Simulation summary

| formula | symmetry | functional | atomic volume [Å³/atom] |
|---|---|---|---|
| Na3Cr2H9 | R3m | DFT-r2SCAN | 11.0 |